Computed values

[G0W0 from r2SCAN (with r2SCAN's spin-orbit coupling added)] Ga₂Ag₂Te₃S (No. 5): calculated direct bandgap E_g,dir (G0W0 with SOC) = 1.39 eV, calculated E_g,dir − E_g (G0W0+SOC) = 0.00 eV
[G0W0 from r2SCAN (with r2SCAN's spin-orbit coupling added)] Zn5SeS4 (I-4m2): calculated direct bandgap E_g,dir (G0W0 with SOC) = 3.30 eV, calculated E_g,dir − E_g (G0W0+SOC) = 0.00 eV
[G0W0 from r2SCAN (with r2SCAN's spin-orbit coupling added)] In₃NaAs₂Se₂ (No. 115): calculated direct bandgap E_g,dir (G0W0 with SOC) = 1.20 eV, calculated E_g,dir − E_g (G0W0+SOC) = 0.00 eV
[G0W0 from r2SCAN (with r2SCAN's spin-orbit coupling added)] BiSbSe₃ (No. 62): calculated direct bandgap E_g,dir (G0W0 with SOC) = 1.03 eV, calculated E_g,dir − E_g (G0W0+SOC) = 0.09 eV
[G0W0 from r2SCAN (with r2SCAN's spin-orbit coupling added)] BeAg₂GeSe₄ (No. 82): calculated direct bandgap E_g,dir (G0W0 with SOC) = 1.79 eV, calculated E_g,dir − E_g (G0W0+SOC) = 0.00 eV
[G0W0 from r2SCAN (with r2SCAN's spin-orbit coupling added)] SiSeS (No. 14): calculated direct bandgap E_g,dir (G0W0 with SOC) = 4.32 eV, calculated E_g,dir − E_g (G0W0+SOC) = 0.07 eV
[G0W0 from r2SCAN (with r2SCAN's spin-orbit coupling added)] Bi2MgSnO6 (P21/c): calculated direct bandgap E_g,dir (G0W0 with SOC) = 3.97 eV, calculated E_g,dir − E_g (G0W0+SOC) = 0.15 eV
[G0W0 from r2SCAN (with r2SCAN's spin-orbit coupling added)] LaKSiS₄ (No. 4): calculated direct bandgap E_g,dir (G0W0 with SOC) = 4.64 eV, calculated E_g,dir − E_g (G0W0+SOC) = 0.05 eV
[G0W0 from r2SCAN (with r2SCAN's spin-orbit coupling added)] Zn3TeS2 (Cc): calculated direct bandgap E_g,dir (G0W0 with SOC) = 2.80 eV, calculated E_g,dir − E_g (G0W0+SOC) = 0.00 eV
[G0W0 from r2SCAN (with r2SCAN's spin-orbit coupling added)] CaGeN₂ (No. 122): calculated direct bandgap E_g,dir (G0W0 with SOC) = 4.36 eV, calculated E_g,dir − E_g (G0W0+SOC) = 0.00 eV
[G0W0 from r2SCAN (with r2SCAN's spin-orbit coupling added)] LiLaC₂O₆ (No. 15): calculated direct bandgap E_g,dir (G0W0 with SOC) = 8.79 eV, calculated E_g,dir − E_g (G0W0+SOC) = 0.20 eV
[G0W0 from r2SCAN (with r2SCAN's spin-orbit coupling added)] Nb₂SrO₄ (No. 57): calculated direct bandgap E_g,dir (G0W0 with SOC) = 2.26 eV, calculated E_g,dir − E_g (G0W0+SOC) = 0.34 eV